Calculated properties

- orthorhombic NbW<sub>2</sub>Mo<sub>2</sub> in Fmmm, No. 69, -1% equibiaxial strain in (100): PBEsol volume 16 Å³ per atom
- tetragonal Pb<sub>2</sub>Ga in I4/mmm, No. 139: PBEsol volume 26 Å³ per atom
- monoclinic ordered Ge<sub>0.1875</sub>Si<sub>0.8125</sub> in Cm, No. 8, uniaxial strain ∥ [100]: +1%: Tersoff (force field) volume 21 Å³ per atom
- tetragonal MnCo<sub>6</sub>Pt in P4/mmm, No. 123, -0.75% equibiaxial strain in (100): MACE-MPA-0 (machine-learned potential) volume 12 Å³ per atom
- CdSnO3 in C2/m, +0.8% biaxial strain in the (100) plane: MACE-MPA-0 (machine-learned potential) volume 14 Å³ per atom
- monoclinic Pd<sub>2</sub>Au<sub>3</sub>Ag in C2/m, No. 12, +1% equibiaxial strain in (001): SevenNet-l3i5 (machine-learned potential) volume 17 Å³ per atom
- orthorhombic RhIrO<sub>4</sub> in Cmmm, No. 65, at 16 GPa: PBE volume 10 Å³ per atom
- TiPtSi2 in P21/m, +1.5% biaxial strain in the (001) plane: PBEsol volume 16 Å³ per atom